First-principles data

With r2SCAN+rVV10, we obtain for monoclinic Ba<sub>3</sub>Ge<sub>2</sub>N<sub>2</sub> (space group #11) a rms displacement along one axis at 0 K (Ba) of 0.039 Å, a rms displacement along one axis at 0 K (Ge) of 0.045 Å and a rms displacement along one axis at 0 K (N) of 0.066 Å.
With r2SCAN+rVV10, we obtain for cubic Mg<sub>3</sub>ZnTe<sub>4</sub> (space group #215) a rms displacement along one axis at 0 K (Mg) of 0.063 Å, a rms displacement along one axis at 0 K (Zn) of 0.052 Å and a rms displacement along one axis at 0 K (Te) of 0.043 Å.
With r2SCAN+rVV10, we obtain for tetragonal Ag<sub>2</sub>MnSnTe<sub>4</sub> (space group #121) a rms displacement along one axis at 0 K (Ag) of 0.055 Å, a rms displacement along one axis at 0 K (Mn) of 0.055 Å, a rms displacement along one axis at 0 K (Sn) of 0.042 Å and a rms displacement along one axis at 0 K (Te) of 0.044 Å.
With r²SCAN, we obtain for Na6Mg(SO4)4 (space group P21/c) a rms displacement along one axis at 0 K (Na) of 0.070 Å, a rms displacement along one axis at 0 K (Mg) of 0.053 Å, a rms displacement along one axis at 0 K (S) of 0.044 Å and a rms displacement along one axis at 0 K (O) of 0.066 Å.
With r²SCAN, we obtain for Ge3P4 (space group P-43m) a rms displacement along one axis at 0 K (Ge) of 0.041 Å and a rms displacement along one axis at 0 K (P) of 0.050 Å.
Calculations on cubic nickel ditelluride (space group #205) with r²SCAN yield a rms displacement along one axis at 0 K (Ni) of 0.046 Å and a rms displacement along one axis at 0 K (Te) of 0.037 Å.
With r²SCAN, we obtain for B2 ErZn (space group Pm-3m) a rms displacement along one axis at 0 K (Er) of 0.036 Å and a rms displacement along one axis at 0 K (Zn) of 0.051 Å.
With r²SCAN, we obtain for Li3LaAs2 (space group P-3m1) a rms displacement along one axis at 0 K (Li) of 0.094 Å, a rms displacement along one axis at 0 K (La) of 0.036 Å and a rms displacement along one axis at 0 K (As) of 0.043 Å.
With r²SCAN, we obtain for PtCu7 (space group Fm-3m) a rms displacement along one axis at 0 K (Pt) of 0.028 Å and a rms displacement along one axis at 0 K (Cu) of 0.042 Å.
With r²SCAN, we obtain for β-brass (CuZn) (space group Pm-3m) a rms displacement along one axis at 0 K (Cu) of 0.048 Å and a rms displacement along one axis at 0 K (Zn) of 0.046 Å.
Calculations on tetragonal SrMg<sub>14</sub>NiO<sub>16</sub> (space group #123) with r2SCAN+U yield a rms displacement along one axis at 0 K (Sr) of 0.035 Å, a rms displacement along one axis at 0 K (Mg) of 0.049 Å, a rms displacement along one axis at 0 K (Ni) of 0.038 Å and a rms displacement along one axis at 0 K (O) of 0.055 Å.
With r2SCAN+rVV10, we obtain for orthorhombic ZrP<sub>2</sub>S<sub>7</sub> (space group #70) a rms displacement along one axis at 0 K (Zr) of 0.039 Å, a rms displacement along one axis at 0 K (P) of 0.048 Å and a rms displacement along one axis at 0 K (S) of 0.055 Å.
Calculations on monoclinic GeAsP (space group #4) with r2SCAN+rVV10 yield a rms displacement along one axis at 0 K (Ge) of 0.043 Å, a rms displacement along one axis at 0 K (As) of 0.043 Å and a rms displacement along one axis at 0 K (P) of 0.051 Å.
Calculations on orthorhombic osmium diantimonide (space group #58) with r²SCAN yield a rms displacement along one axis at 0 K (Os) of 0.026 Å and a rms displacement along one axis at 0 K (Sb) of 0.031 Å.
With r2SCAN+rVV10, we obtain for monoclinic AuSe<sub>2</sub>O<sub>5</sub> (space group #15) a rms displacement along one axis at 0 K (Au) of 0.036 Å, a rms displacement along one axis at 0 K (Se) of 0.041 Å and a rms displacement along one axis at 0 K (O) of 0.064 Å.
With r²SCAN, we obtain for tetragonal Cu<sub>3</sub>AsS<sub>4</sub> (space group #121) a rms displacement along one axis at 0 K (Cu) of 0.052 Å, a rms displacement along one axis at 0 K (As) of 0.040 Å and a rms displacement along one axis at 0 K (S) of 0.051 Å.
With r2SCAN+U, we obtain for triclinic MnP<sub>2</sub>O<sub>7</sub> (space group #2) a rms displacement along one axis at 0 K (Mn) of 0.035 Å, a rms displacement along one axis at 0 K (P) of 0.039 Å and a rms displacement along one axis at 0 K (O) of 0.056 Å.
Calculations on Hg2Zn2OF6 (space group Fd-3m) with r²SCAN yield a rms displacement along one axis at 0 K (Hg) of 0.035 Å, a rms displacement along one axis at 0 K (Zn) of 0.041 Å, a rms displacement along one axis at 0 K (O) of 0.060 Å and a rms displacement along one axis at 0 K (F) of 0.065 Å.
Calculations on tetragonal diindium pentatelluride (space group #87) with r2SCAN+rVV10 yield a rms displacement along one axis at 0 K (In) of 0.044 Å and a rms displacement along one axis at 0 K (Te) of 0.043 Å.
With r2SCAN+rVV10, we obtain for orthorhombic La<sub>2</sub>OSe<sub>2</sub> (space group #62) a rms displacement along one axis at 0 K (La) of 0.036 Å, a rms displacement along one axis at 0 K (O) of 0.059 Å and a rms displacement along one axis at 0 K (Se) of 0.044 Å.
Calculations on cubic Y<sub>2</sub>MnS<sub>4</sub> (space group #227) with r²SCAN yield a rms displacement along one axis at 0 K (Y) of 0.041 Å, a rms displacement along one axis at 0 K (Mn) of 0.049 Å and a rms displacement along one axis at 0 K (S) of 0.052 Å.
With r²SCAN, we obtain for Tb4FeGa6Ge6 (space group Im-3m) a rms displacement along one axis at 0 K (Tb) of 0.036 Å, a rms displacement along one axis at 0 K (Fe) of 0.047 Å, a rms displacement along one axis at 0 K (Ga) of 0.046 Å and a rms displacement along one axis at 0 K (Ge) of 0.043 Å.
Calculations on cubic Ba<sub>2</sub>MnHfO<sub>6</sub> (space group #225) with r2SCAN+U yield a rms displacement along one axis at 0 K (Ba) of 0.033 Å, a rms displacement along one axis at 0 K (Mn) of 0.033 Å, a rms displacement along one axis at 0 K (Hf) of 0.026 Å and a rms displacement along one axis at 0 K (O) of 0.055 Å.
With r2SCAN+U, we obtain for monoclinic Ni<sub>2</sub>MnPtO<sub>8</sub> (space group #10) a rms displacement along one axis at 0 K (Ni) of 0.034 Å, a rms displacement along one axis at 0 K (Mn) of 0.037 Å, a rms displacement along one axis at 0 K (Pt) of 0.025 Å and a rms displacement along one axis at 0 K (O) of 0.054 Å.
Calculations on K2LiMnO4 (space group C2/m) with r2SCAN+U yield a rms displacement along one axis at 0 K (K) of 0.062 Å, a rms displacement along one axis at 0 K (Li) of 0.082 Å, a rms displacement along one axis at 0 K (Mn) of 0.042 Å and a rms displacement along one axis at 0 K (O) of 0.069 Å.
With r2SCAN+rVV10, we obtain for tetragonal Al<sub>2</sub>TeS<sub>2</sub> (space group #109) a rms displacement along one axis at 0 K (Al) of 0.054 Å, a rms displacement along one axis at 0 K (Te) of 0.045 Å and a rms displacement along one axis at 0 K (S) of 0.052 Å.
With r²SCAN, we obtain for aragonite-type praseodymium borate a rms displacement along one axis at 0 K (Pr) of 0.032 Å, a rms displacement along one axis at 0 K (B) of 0.052 Å and a rms displacement along one axis at 0 K (O) of 0.058 Å.
With r²SCAN, we obtain for tetragonal CaRu<sub>2</sub>As<sub>2</sub> (space group #139) a rms displacement along one axis at 0 K (Ca) of 0.055 Å, a rms displacement along one axis at 0 K (Ru) of 0.034 Å and a rms displacement along one axis at 0 K (As) of 0.037 Å.
Calculations on CdAlIO6 (space group P-31c) with r²SCAN yield a rms displacement along one axis at 0 K (Cd) of 0.037 Å, a rms displacement along one axis at 0 K (Al) of 0.044 Å, a rms displacement along one axis at 0 K (I) of 0.028 Å and a rms displacement along one axis at 0 K (O) of 0.053 Å.
With r2SCAN+rVV10, we obtain for orthorhombic MgZnSe<sub>2</sub> (space group #31) a rms displacement along one axis at 0 K (Mg) of 0.061 Å, a rms displacement along one axis at 0 K (Zn) of 0.050 Å and a rms displacement along one axis at 0 K (Se) of 0.045 Å.
With r2SCAN+rVV10, we obtain for monoclinic silicon diselenide (space group #14) a rms displacement along one axis at 0 K (Si) of 0.051 Å and a rms displacement along one axis at 0 K (Se) of 0.049 Å.
With r2SCAN+rVV10, we obtain for cubic cesium sodium yttrium chloride (space group #225) a rms displacement along one axis at 0 K (Cs) of 0.054 Å, a rms displacement along one axis at 0 K (Na) of 0.067 Å, a rms displacement along one axis at 0 K (Y) of 0.042 Å and a rms displacement along one axis at 0 K (Cl) of 0.072 Å.